Simulation summary

HISS+SOC predicts that Cu2MgSe4Si in No. 31 has a calculated smallest direct gap of 2.576 eV.
evGW0@r²SCAN predicts that CsLiMgS2 in No. 12 has a calculated smallest direct gap of 5.288 eV.
r2SCAN meta-GGA predicts that Ru2Rh in C2/c has a V/N of 13.5 A^3/atom.
r2SCAN meta-GGA predicts that CoPdV6 in No. 200 has a theoretical density of 7.526 g/cm^3, an average nearest-neighbor distance of 2.374 Å, a lattice parameter a of 4.702 Å and an avg. NN distance at the Co site (12 neighbors) of 2.615 Å.